Compound & Space group & Method & Result \\
\hline
PaFe₂CoO₆ & Pc, #7 & r2SCAN+U & shortest Fe–O bond length 2.00 Å; shortest Co–O bond length 2.04 Å; shortest Pa–O bond length 2.15 Å \\
AgRe2O2F6 & C2/m & r2SCAN & shortest Re–O bond length 1.86 Å; shortest Re–F bond length 1.91 Å; shortest Ag–F bond length 2.33 Å \\
IrSc₇Br₁₂ & R3̄, #148 & r2SCAN+rVV10 & shortest Sc–Ir bond length 2.51 Å; shortest Sc–Br bond length 2.67 Å \\
In₃Rh₂Ni & P3̄m1, #164 & r2SCAN & shortest Ni–In bond length 2.71 Å; shortest Rh–In bond length 2.72 Å \\
Ca₄SrP₈ & C2/m, #12 & r2SCAN & P–P nearest-neighbor distance 2.16 Å; shortest Ca–P bond length 2.89 Å; shortest Sr–P bond length 2.99 Å \\
PtPdF₆ & R3̄, #148 & r2SCAN & shortest Pt–F bond length 1.95 Å; shortest Pd–F bond length 2.16 Å \\
AuPdMgBa & R3m, #160 & r2SCAN & shortest Mg–Pd bond length 2.71 Å; shortest Mg–Au bond length 2.75 Å; shortest Ba–Pd bond length 3.33 Å \\
GaNi₈ & I4/mmm, #139 & r2SCAN & Ni–Ni nearest-neighbor distance 2.44 Å; shortest Ni–Ga bond length 2.49 Å \\
Ru₃S₈ & R3̄, #148 & r2SCAN & S–S nearest-neighbor distance 2.08 Å; shortest Ru–S bond length 2.34 Å \\
C₂₆H₃₂N₂O₁₃ & C2, #5 & r2SCAN+rVV10 & shortest H–O bond length 0.98 Å; shortest H–N bond length 1.02 Å; shortest C–H bond length 1.08 Å; shortest C–O bond length 1.21 Å; C–C nearest-neighbor distance 1.38 Å \\
In₆PdSb₂ & P6̄2m, #189 & r2SCAN+rVV10 & shortest Pd–In bond length 2.84 Å; shortest In–Sb bond length 3.03 Å \\
C6H6N4S4 & C2/c & r2SCAN+rVV10 & shortest C–H bond length 1.09 Å; shortest C–N bond length 1.30 Å; shortest C–S bond length 1.72 Å \\
Au₂Sb₃ & R3̄m, #166 & r2SCAN & shortest Au–Sb bond length 2.84 Å \\
Ga₃RuLa₆ & P2₁/c, #14 & r2SCAN & shortest La–Ru bond length 2.78 Å; shortest La–Ga bond length 2.95 Å \\
SnBS₃ & P2₁/c, #14 & r2SCAN+rVV10 & shortest B–S bond length 1.89 Å; shortest Sn–S bond length 2.70 Å \\
CrCuNaCl₆ & C2, #5 & r2SCAN+U & shortest Cr–Cl bond length 2.31 Å; shortest Cu–Cl bond length 2.32 Å; shortest Na–Cl bond length 2.76 Å \\
In₃Ir₂Ca₃ & Pnma, #62 & r2SCAN & shortest Ir–In bond length 2.65 Å; shortest Ca–Ir bond length 3.04 Å; shortest Ca–In bond length 3.13 Å \\
K₃TaO₈ & I4̄2m, #121 & r2SCAN & O–O nearest-neighbor distance 1.49 Å; shortest Ta–O bond length 2.00 Å; shortest K–O bond length 2.67 Å \\
In₆NiMgBa₂ & R3̄m, #166 & r2SCAN & shortest Ni–In bond length 2.52 Å; shortest Mg–In bond length 2.91 Å; shortest Ba–In bond length 3.81 Å \\
ZrTlKF₆ & P3̄1c, #163 & r2SCAN & shortest Zr–F bond length 2.02 Å; shortest K–F bond length 2.67 Å; shortest Tl–F bond length 2.80 Å \\
C18H11BrCl2N2O & P-1 & r2SCAN+rVV10 & shortest C–Br bond length 1.91 Å \\
EuNa₄Ge₂Te₆ & C2, #5 & r2SCAN+rVV10 & Ge–Ge nearest-neighbor distance 2.45 Å; shortest Ge–Te bond length 2.58 Å; shortest Na–Te bond length 3.22 Å; shortest Eu–Te bond length 3.27 Å \\
InPt₂Pd₃ & P2₁/m, #11 & r2SCAN & shortest Pd–Pt bond length 2.76 Å; shortest Pd–In bond length 2.79 Å \\
W₂CuHoO₈ & P2/c, #13 & r2SCAN & shortest W–O bond length 1.79 Å; shortest Cu–O bond length 2.02 Å; shortest Ho–O bond length 2.20 Å \\
HgBaO₂ & P6₃22, #182 & r2SCAN & shortest Hg–O bond length 1.98 Å; shortest Ba–O bond length 2.66 Å \\
PtRhMg₄Ge₂ & P6̄m2, #187 & r2SCAN & shortest Pt–Ge bond length 2.49 Å; shortest Rh–Ge bond length 2.49 Å; Mg–Mg nearest-neighbor distance 2.81 Å; shortest Mg–Rh bond length 2.85 Å \\
Sn₂AlLa₃ & Pnma, #62 & r2SCAN & shortest Al–Sn bond length 2.76 Å; shortest La–Al bond length 3.21 Å; shortest La–Sn bond length 3.28 Å \\
(CNS3Br)(AsF6) & P-1 & r2SCAN+rVV10 & shortest C–N bond length 1.28 Å; shortest N–S bond length 1.61 Å; shortest As–F bond length 1.73 Å; shortest C–S bond length 1.75 Å; shortest C–Br bond length 1.85 Å; S–S nearest-neighbor distance 2.04 Å \\
Ta₈Cr₃O₂₄ & Imm2, #44 & r2SCAN+U & shortest Ta–O bond length 1.81 Å; shortest Cr–O bond length 1.86 Å \\
Ga₃O₃N & Pm, #6 & r2SCAN & shortest Ga–N bond length 1.82 Å; shortest Ga–O bond length 1.84 Å \\
ScIrGaAl4 & P4/mmm & r2SCAN & shortest Ir–Al bond length 2.50 Å; shortest Ga–Al bond length 2.89 Å; shortest Sc–Al bond length 2.89 Å \\
PtNi₃ & Pmmn, #59 & r2SCAN & Ni–Ni nearest-neighbor distance 2.50 Å; shortest Ni–Pt bond length 2.55 Å \\